{"compound": "TiV", "space_group": "No. 221", "method": "HSE06", "remark": "not the ground state; doubtful", "density of states within about 0.2 eV of the Fermi energy [states/eV per atom]": 1.696, "mean Fermi velocity ⟨v_F⟩ [10⁵ m/s]": 3.925}
{"compound": "SrAg2PbS4", "space_group": "No. 121", "system": "+0.75% uniaxial strain along [100]", "method": "r2SCAN", "density of states within about 0.2 eV of the Fermi energy [states/eV per atom]": 0.562, "elastic strain energy [meV/atom]": 0.378, "uniaxial stress (tension positive) [GPa]": 0.638}
{"compound": "NbMo3", "space_group": "No. 71", "method": "mBEEF", "density of states within about 0.2 eV of the Fermi energy [states/eV per atom]": 0.490, "mean Fermi velocity ⟨v_F⟩ [10⁵ m/s]": 7.347}
{"compound": "B19 WIr", "space_group": "No. 51", "system": "+0.75% biaxial strain in the (100) plane", "method": "HSE06", "density of states within about 0.2 eV of the Fermi energy [states/eV per atom]": 0.493, "mean Fermi velocity ⟨v_F⟩ [10⁵ m/s]": 6.372, "elastic strain energy [meV/atom]": 3.685, "average in-plane stress (σ_xx + σ_yy)/2 (tensile > 0) [GPa]": 5.129}
{"compound": "TiAs", "space_group": "P-6m2", "system": "-1% biaxial strain in the (0001) plane", "method": "r2SCAN", "density of states within about 0.2 eV of the Fermi energy [states/eV per atom]": 0.309, "mean Fermi velocity ⟨v_F⟩ [10⁵ m/s]": 3.697, "spin polarization near the Fermi level [%]": 13.67, "largest local spin magnetic moment μ_spin [μB]": 0.687, "elastic strain energy [meV/atom]": 1.940, "average in-plane stress (σ_xx + σ_yy)/2 (tensile > 0) [GPa]": -1.857}
{"compound": "TaN (tantalum mononitride)", "space_group": "No. 189", "system": "+1.6% biaxial strain in the (0001) plane, other dimensions held", "method": "HSE06", "density of states within about 0.2 eV of the Fermi energy [states/eV per atom]": 0.070, "elastic strain energy [meV/atom]": 14.24, "average in-plane stress (σ_xx + σ_yy)/2 (tensile > 0) [GPa]": 12.26}
{"compound": "BaAu2B2", "space_group": "No. 139", "method": "MS2", "density of states within about 0.2 eV of the Fermi energy [states/eV per atom]": 0.331}
{"compound": "MnRhF6", "space_group": "No. 148", "system": "on the lattice of CoRhF6", "method": "r2SCAN", "density of states within about 0.2 eV of the Fermi energy [states/eV per atom]": 0.676, "spin polarization near the Fermi level [%]": 100, "largest local spin magnetic moment μ_spin [μB]": 3.587}
{"compound": "SrHfPt", "space_group": "No. 129", "method": "WC", "density of states within about 0.2 eV of the Fermi energy [states/eV per atom]": 0.872}
{"compound": "ZrHfNbN3", "space_group": "P3m1", "system": "-2.25% biaxial strain in the (0001) plane", "method": "rev-vdW-DF2", "density of states within about 0.2 eV of the Fermi energy [states/eV per atom]": 0.342, "average in-plane stress (σ_xx + σ_yy)/2 (tensile > 0) [GPa]": -10.42}
{"compound": "MoNbAl2", "space_group": "No. 123", "method": "LDA", "density of states within about 0.2 eV of the Fermi energy [states/eV per atom]": 0.662, "mean Fermi velocity ⟨v_F⟩ [10⁵ m/s]": 5.231}
{"compound": "Y2Si3Al3", "space_group": "No. 47", "system": "on the lattice of Y2Ga3Al3", "method": "r2SCAN", "density of states within about 0.2 eV of the Fermi energy [states/eV per atom]": 0.429}
{"compound": "VP4 (vanadium tetraphosphide)", "space_group": "No. 15", "system": "-1.6% biaxial strain in the (100) plane", "method": "r2SCAN+rVV10", "density of states within about 0.2 eV of the Fermi energy [states/eV per atom]": 0.430}
{"compound": "Co2N", "space_group": "Pnnm", "system": "+2.4% biaxial strain in the (001) plane, other dimensions held", "method": "mBEEF", "density of states within about 0.2 eV of the Fermi energy [states/eV per atom]": 0.785, "elastic strain energy [meV/atom]": 18.37, "average in-plane stress (σ_xx + σ_yy)/2 (tensile > 0) [GPa]": 13.04}
{"compound": "Nb5Fe", "space_group": "No. 123", "system": "+0.8% biaxial strain in the (001) plane", "method": "r2SCAN", "density of states within about 0.2 eV of the Fermi energy [states/eV per atom]": 1.044, "spin polarization near the Fermi level [%]": 8.68, "largest local spin magnetic moment μ_spin [μB]": 2.173, "elastic strain energy [meV/atom]": 1.564, "average in-plane stress (σ_xx + σ_yy)/2 (tensile > 0) [GPa]": 1.873}
{"compound": "C54 titanium disilicide", "method": "HSE06", "density of states within about 0.2 eV of the Fermi energy [states/eV per atom]": 0.278}
{"compound": "PdNiSn2", "space_group": "No. 123", "method": "MS-PBEl", "density of states within about 0.2 eV of the Fermi energy [states/eV per atom]": 0.511, "mean Fermi velocity ⟨v_F⟩ [10⁵ m/s]": 6.184}
{"compound": "VRu2Ga", "space_group": "No. 225", "method": "TM", "density of states within about 0.2 eV of the Fermi energy [states/eV per atom]": 0.163, "mean Fermi velocity ⟨v_F⟩ [10⁵ m/s]": 4.016}
{"compound": "InTe (indium monotelluride)", "space_group": "No. 225", "system": "+1.2% biaxial strain in the (111) plane", "method": "HSE06", "remark": "doubtful: the k-mesh, or the interpolation on it, may be too coarse", "density of states within about 0.2 eV of the Fermi energy [states/eV per atom]": 0.460, "mean Fermi velocity ⟨v_F⟩ [10⁵ m/s]": 9.756, "average in-plane stress (σ_xx + σ_yy)/2 (tensile > 0) [GPa]": 0.599}
{"compound": "RhCuAl4", "space_group": "P3m1", "method": "WC", "density of states within about 0.2 eV of the Fermi energy [states/eV per atom]": 0.408}
{"compound": "InGe2Te3", "space_group": "No. 164", "system": "on the lattice of InSn2Te3", "method": "HSE06", "density of states within about 0.2 eV of the Fermi energy [states/eV per atom]": 0.345}
{"compound": "B3AlAsSb3", "space_group": "No. 160", "system": "on the lattice of B3AlPSb3", "method": "PBEsol", "density of states within about 0.2 eV of the Fermi energy [states/eV per atom]": 0.229}
{"compound": "V2Mn", "space_group": "I4/mmm", "system": "-0.5% biaxial strain in the (110) plane", "method": "HISS", "density of states within about 0.2 eV of the Fermi energy [states/eV per atom]": 0.344, "mean Fermi velocity ⟨v_F⟩ [10⁵ m/s]": 5.821, "elastic strain energy [meV/atom]": 0.817, "average in-plane stress (σ_xx + σ_yy)/2 (tensile > 0) [GPa]": -2.314}
{"compound": "VNb2", "space_group": "No. 139", "method": "MS2", "density of states within about 0.2 eV of the Fermi energy [states/eV per atom]": 1.624, "mean Fermi velocity ⟨v_F⟩ [10⁵ m/s]": 3.823}
{"compound": "TiAuZnAl", "space_group": "F-43m", "method": "r2SCAN", "density of states within about 0.2 eV of the Fermi energy [states/eV per atom]": 0.722, "mean Fermi velocity ⟨v_F⟩ [10⁵ m/s]": 2.852, "Drude ħω_p (rms average over x, y and z) [eV]": 3.803, "ρ_0λ averaged over transport directions [10⁻¹⁶ Ω m²]": 13.42}
{"compound": "Ca3Mg", "space_group": "No. 221", "method": "r2SCAN-L", "density of states within about 0.2 eV of the Fermi energy [states/eV per atom]": 1.124}
{"compound": "kotulskite (palladium monotelluride)", "system": "+2.4% biaxial strain in the (10-10) plane", "method": "PBEsol", "density of states within about 0.2 eV of the Fermi energy [states/eV per atom]": 0.510, "mean Fermi velocity ⟨v_F⟩ [10⁵ m/s]": 5.706, "Drude ħω_p (rms average over x, y and z) [eV]": 5.773, "ρ_0λ averaged over transport directions [10⁻¹⁶ Ω m²]": 11.15, "elastic strain energy [meV/atom]": 8.328, "average in-plane stress (σ_xx + σ_yy)/2 (tensile > 0) [GPa]": 2.545}
{"compound": "InGaBSb3", "space_group": "No. 44", "method": "r2SCAN", "density of states within about 0.2 eV of the Fermi energy [states/eV per atom]": 0.043}
{"compound": "Zr2TiCu", "space_group": "No. 123", "method": "r2SCAN+rVV10", "density of states within about 0.2 eV of the Fermi energy [states/eV per atom]": 0.757, "mean Fermi velocity ⟨v_F⟩ [10⁵ m/s]": 2.954}
{"compound": "Ti2V2Au", "space_group": "No. 139", "method": "LAK", "density of states within about 0.2 eV of the Fermi energy [states/eV per atom]": 1.047}
{"compound": "Ti2AgAl3", "space_group": "Cmmm", "system": "-0.75% biaxial strain in the (010) plane", "method": "HSE06", "density of states within about 0.2 eV of the Fermi energy [states/eV per atom]": 0.279, "elastic strain energy [meV/atom]": 1.264, "average in-plane stress (σ_xx + σ_yy)/2 (tensile > 0) [GPa]": -1.664}
{"compound": "BaRu", "space_group": "No. 194", "method": "LDA", "density of states within about 0.2 eV of the Fermi energy [states/eV per atom]": 1.386, "mean Fermi velocity ⟨v_F⟩ [10⁵ m/s]": 3.561}